Computed values

reaction in which H2O2 oxidizes the Si-Si bond of the silicon model cluster SiH(SiH3)2-SiH3 in water, 6 extra explicit H2O, [etchant] = 1 M, multistep oxidation pathway by PBE0-D3(BJ)/SMD//B3LYP-D4 (remark: this method missed its lab check) => effective activation Gibbs energy at 25 °C (maximum rise above the lowest preceding minimum, reactants included) 107.7 kJ/mol, per-bond log10 TST rate (rate in s⁻¹) for 1 M etchant at T = 25 °C -6.1
hydrolysis of the Ge-H bond of Ge(GeH3)3-H (a cluster model of germanium) by water assisted by NH3 in aqueous solution, adduct-free direct pathway, 1 M etchant, 3 added explicit waters by ωB97M-V/C-PCM//B3LYP-D4 (remark: this method missed its lab check; ωB97M-V's barriers for Ge and SiGe are far above those from measured etch rates) => effective activation Gibbs energy at 25 °C (maximum rise above the lowest preceding minimum, reactants included) 159.2 kJ/mol, per-bond log10 TST rate (rate in s⁻¹) for 1 M etchant at T = 25 °C -15.1
H2O2-induced Ge–Ge bond oxidation in a GeH2(GeH3)-GeH3 cluster modeling elemental Ge under aqueous conditions, one-step oxidation pathway at c_etchant = 1 M, model with 2 additional explicit H₂O by ωB97M-V/C-PCM//B3LYP-D4 (remark: this method missed its lab check; ωB97M-V's barriers for Ge and SiGe are far above those from measured etch rates) => effective activation Gibbs energy at 25 °C (maximum rise above the lowest preceding minimum, reactants included) 172.5 kJ/mol, per-bond log10 TST rate (rate in s⁻¹) for 1 M etchant at T = 25 °C -17.4
the aqueous cleavage of the W-O bond of WO2(OH)-OWO2OH (a cluster model of WO3) by F⁻, 1 further explicit water, etchant at 1 mol/L, a path on which the metal first binds the new group by r2SCAN-D4/SMD//B3LYP-D4 (remark: this method missed its lab check; rough, as its top isn't a saddle; the metal has fewer neighbors than in many solids, so may react far more easily than its film; the metal may hold too few waters; with so few waters the barrier may be far off; ωB97M-V's barriers on metals are below measured ones; forms with a further bridge, which can be much lower, were left out) => effective activation Gibbs energy at 25 °C (maximum rise above the lowest preceding minimum, reactants included) 33.8 kJ/mol, per-bond log10 TST rate (rate in s⁻¹) for 1 M etchant at T = 25 °C 6.9
aqueous cleavage of the Si-O bond of Si(OH)3-OPO(OH)2 (a cluster model of phosphosilicate glass) by HF with H3PO4, 3 more waters included explicitly, 1 mol dm⁻³ etchant with its components already associated, proceeds associatively, not by the lowest path found by ωB97M-V/C-PCM//B3LYP-D4 (remark: this method missed its lab check) => effective activation Gibbs energy at 25 °C (maximum rise above the lowest preceding minimum, reactants included) 61.3 kJ/mol
Sn–O bond cleavage in Sn(CH3)(OH)2-OSn(OH)2CH3 (tin-oxo photoresist cluster model) by HCl in aqueous solution, +3 explicit H2O, 1 M etchant in already associated form, alternative to the lowest route found, entering ligand binds the metal first by r2SCAN-D4/SMD//B3LYP-D4 (remark: this method missed its lab check; the vibrations don't confirm a saddle; the metal has fewer neighbors than in many solids, so may react far more easily than its film; the metal may hold too few waters; ωB97M-V's barriers on metals are below measured ones; forms with a further bridge, which can be much lower, were left out) => effective activation Gibbs energy at 25 °C (maximum rise above the lowest preceding minimum, reactants included) 21.9 kJ/mol
the aqueous cleavage of the Si-Si bond of Si(OH)3-SiH2CH3 (a cluster model of carbon-doped silicon) by HF2⁻, 3 further explicit waters, etchant at 1 mol/L, an alternative to the lowest path found, associative path by ωB97M-V/C-PCM//B3LYP-D4 (remark: this method missed its lab check) => effective activation Gibbs energy at 25 °C (maximum rise above the lowest preceding minimum, reactants included) 85.7 kJ/mol
Ti-O bond breaking by HF2⁻(aq) in TiO2 modeled as a TiF3-OTi(OH)3 cluster, 3 further explicit waters, etchant at 1 mol/L, a second alternative to the lowest path found, a path on which the metal first binds the new group by LC-ωPBE-D3(BJ)/SMD//B3LYP-D4 (remark: this method missed its lab check; the metal has fewer neighbors than in many solids, so may react far more easily than its film; the metal may hold too few waters; ωB97M-V's barriers on metals are below measured ones; forms with a further bridge, which can be much lower, were left out) => effective activation Gibbs energy at 25 °C (maximum rise above the lowest preceding minimum, reactants included) 67.4 kJ/mol